{"compound": "In2PAs", "space_group": "Pmn21", "system": "Sb substituting for As, 1 in 8", "method": "GGA-PBEsol", "energy of substitution [eV]": 0.44}
{"compound": "berndtite (tin disulfide)", "space_group": "P-3m1", "system": "Sb incorporated on the Sn sublattice, 1/9 substitution", "method": "PBE+D3(BJ)", "energy of substitution [eV]": 1.05}
{"compound": "silver tetrafluoroaurate", "space_group": "Fmmm", "system": "Pb incorporated on the Ag sublattice, 1/4 substitution", "method": "r²SCAN", "energy of substitution [eV]": -2.69}
{"compound": "WMoSSe₃", "space_group": "P3m1", "system": "Ta incorporated on the W sublattice (next to 3 S and 3 Se), 1/6 substitution", "method": "GGA-PBE", "remark": "doubtful: it includes the strain energy of another functional's geometry", "energy of substitution [eV]": -0.87}
{"compound": "ThCr2Si2-type BaRu₂As₂", "system": "Ge incorporated on the As sublattice, 1/10 substitution", "method": "r²SCAN", "remark": "doubtful: it includes the strain energy of another functional's geometry", "energy of substitution [eV]": 0.76}
{"compound": "Hf₃S₅Se", "space_group": "P3m1", "system": "P incorporated on the S sublattice (site 5 of 5), 1/20 substitution", "method": "vdW-DF-cx", "remark": "doubtful: it includes the strain energy of another functional's geometry", "energy of substitution [eV]": 2.82}
{"compound": "NbPt2Si3", "space_group": "Pmc21", "system": "Ge substituting for Si (next to 1 Nb, 5 Pt and 2 Si), 1 in 12", "method": "PET-OMat-S (machine-learned potential)", "energy of substitution [eV]": 0.43}
{"compound": "TiSn₂S₆", "space_group": "P-3m1", "system": "Zr incorporated on the Sn sublattice, 1/8 substitution", "method": "vdW-DF-cx", "remark": "doubtful: it includes the strain energy of another functional's geometry", "energy of substitution [eV]": -3.10}
{"compound": "TiNbRu₄Al₂", "space_group": "R-3m", "system": "Sn incorporated on the Al sublattice, 1/8 substitution", "method": "r²SCAN+D3(BJ)+SOC", "remark": "doubtful: it includes the strain energy of another functional's geometry", "energy of substitution [eV]": 0.75}
{"compound": "vanadium diselenide", "space_group": "P-3m1", "system": "Cl incorporated on the Se sublattice, biaxial ε∥ = +1.5% on (0001), doping level 1/16", "method": "r²SCAN", "remark": "doubtful: it includes the strain energy of another functional's geometry", "energy of substitution [eV]": -1.23}
{"compound": "BeTe", "space_group": "F-43m", "system": "Sb substituting for Te, 1 in 16", "method": "GGA-PBE", "remark": "doubtful: it includes the strain energy of another functional's geometry", "energy of substitution [eV]": 1.70}
{"compound": "β-tin Si", "space_group": "I41/amd", "system": "Sb substituting for Si, 1 in 48", "method": "PET-OMAD-S (machine-learned potential)", "energy of substitution [eV]": 0.79}
{"compound": "4H-SiC", "space_group": "P63mc", "system": "Sb substituting for Si (site 2 of 2), 1 in 16", "method": "PET-MAD-S 1.6 (machine-learned potential)", "energy of substitution [eV]": 3.84}
{"compound": "PtSSe", "space_group": "P3m1", "system": "Cl incorporated on the Se sublattice (site 3 of 4), 1/12 substitution", "method": "PET-MAD-S 1.6 (machine-learned potential)", "remark": "doubtful: it includes the strain energy of another functional's geometry", "energy of substitution [eV]": 0.25}
{"compound": "molybdenum mononitride", "space_group": "P6₃/mmc", "system": "Bi incorporated on the Mo sublattice (site 1 of 2), 1/16 substitution", "method": "r²SCAN+SOC", "remark": "doubtful: it includes the strain energy of another functional's geometry", "energy of substitution [eV]": 6.88}
{"compound": "ordered AlAs₀.₅Sb₀.₅", "space_group": "P3m1", "system": "Sn incorporated on the Sb sublattice, 1/9 substitution", "method": "GGA-PBE", "energy of substitution [eV]": 1.04}
{"compound": "OsAgS3", "space_group": "R3c", "system": "Ru substituting for Os, 1 in 6", "method": "GGA-PBE", "energy of substitution [eV]": -0.52}
{"compound": "Ag₂Mg₂CO", "space_group": "R3m", "system": "N incorporated on the C sublattice, -0.8% biaxial strain in the (0001) plane (indexed on the ordered cell), 1 in 4", "method": "GGA-PBE", "remark": "doubtful: it includes the strain energy of another functional's geometry", "energy of substitution [eV]": -2.81}
{"compound": "ordered InP₀.₆As₀.₄", "space_group": "Cm", "system": "Sn incorporated on the In sublattice (site 3 of 3), 1/15 substitution", "method": "GGA-PBEsol", "remark": "doubtful", "energy of substitution [eV]": 0.87}
{"compound": "TiSnSe₄", "space_group": "P2/m", "system": "As incorporated on the Se sublattice (next to 1 Sn and 2 Ti), 1/16 substitution", "method": "PET-OMat-S (machine-learned potential)", "remark": "doubtful: it includes the strain energy of another functional's geometry", "energy of substitution [eV]": 0.79}
{"compound": "Si₄Ge₃C", "space_group": "P-43m", "system": "P incorporated on the Si sublattice, 1/16 substitution", "method": "GGA-PBE", "energy of substitution [eV]": 0.13}
{"compound": "YSc₂N₃", "space_group": "C2/m", "system": "S incorporated on the N sublattice (site 2 of 2), 1/15 substitution", "method": "MACE-MPA-0 (machine-learned potential)", "energy of substitution [eV]": 0.23}
{"compound": "KLaTi₂O₆", "space_group": "P4/mmm", "system": "Ca incorporated on the K sublattice, 1/4 substitution", "method": "LDA", "energy of substitution [eV]": -1.76}
{"compound": "HfZrSe4", "space_group": "P-3m1", "system": "Bi substituting for Se (site 1 of 4), 1 in 24", "method": "MACE-MPA-0 (machine-learned potential)", "remark": "doubtful: it includes the strain energy of another functional's geometry", "energy of substitution [eV]": 2.10}